Computed values

| Crystal | Case | Functional | CBM effective mass [m_e] |
|---|---|---|---|
| defect chalcopyrite ZnAl2Se4 | -2% strain applied along the [001] axis | LDA | 0.17 |